First-principles data

formula & space group & functional & energy of formation [eV per atom] \\
\hline
Y$_{2}$Pd$_{2}$Ge & Immm, orthorhombic & MACE-MPA-0 (machine-learned potential) & -0.9 \\
AlWN$_{3}$ & Ama2, orthorhombic & PET-OMAD-S (machine-learned potential) & -0.6 \\